Calculated properties

- AlMo4VC4 (R3m), no spin: DFT (r2SCAN) shear modulus 162 GPa, Young's modulus 406 GPa
- Ti2RbOTe2 (P4/mmm), no spin: r²SCAN+rVV10 shear modulus 32 GPa, Young's modulus 81 GPa
- Cr3GeN (Pmc21): DFT (r2SCAN) shear modulus 54 GPa, Young's modulus 140 GPa
- HgMoHf2 (Fm-3m), no spin: DFT (r2SCAN) shear modulus 50 GPa, Young's modulus 136 GPa
- AlB2-type HoB2: DFT (PBE) shear modulus 157.7 GPa, Young's modulus 361 GPa
- OsTcVGe (F-43m): DFT (r2SCAN) shear modulus 121 GPa, Young's modulus 318 GPa
- CoPrCaO4 (I4mm): r²SCAN+U shear modulus 101 GPa, Young's modulus 255 GPa
- InZnLaSrSe5 (Cmc21): r²SCAN+rVV10 shear modulus 27 GPa, Young's modulus 71 GPa
- Tm2TeO6 (P321): r²SCAN+rVV10 shear modulus 55 GPa, Young's modulus 147 GPa
- CoMnSmSiC (C2/m): DFT (r2SCAN) shear modulus 90 GPa, Young's modulus 220 GPa
- MgNaAs (P4/nmm): r²SCAN+rVV10 shear modulus 23 GPa, Young's modulus 58 GPa
- InAgTe2 (P-4m2): r²SCAN+rVV10 shear modulus 13.4 GPa, Young's modulus 36.7 GPa
- Ta2BaKO6 (Fm-3m): DFT (r2SCAN) shear modulus 120 GPa, Young's modulus 300 GPa
- MnO2 (P63/m): r²SCAN+U shear modulus 90.9 GPa, Young's modulus 228 GPa
- CrMgB4 (P6/mmm), no spin: DFT (r2SCAN) shear modulus 173 GPa, Young's modulus 405 GPa
- VLiO3 (Pnma): r²SCAN+rVV10 shear modulus 21 GPa, Young's modulus 58 GPa
- CrIn2NaF6 (Fm-3m): DFT (PBE) shear modulus 11.5 GPa, Young's modulus 32 GPa
- Pt17Gd2 (R-3m): DFT (PBE) shear modulus 36 GPa, Young's modulus 103 GPa
- CdLi2SiO4 (P-42m): DFT (r2SCAN) shear modulus 39 GPa, Young's modulus 103 GPa
- AgCuYb2Sb2 (P3m1), no spin: DFT (r2SCAN) shear modulus 34 GPa, Young's modulus 86 GPa
- In3Ni4MnLi2 (R3m): DFT (r2SCAN) shear modulus 49 GPa, Young's modulus 126 GPa
- Na2GeSe3 (Cc): r²SCAN+rVV10 shear modulus 6 GPa, Young's modulus 17 GPa
- Hf2UMgN4 (I4/mmm): DFT (r2SCAN) shear modulus 130 GPa, Young's modulus 325 GPa
- NiTaB (Cmcm): DFT (r2SCAN) shear modulus 164.6 GPa, Young's modulus 411 GPa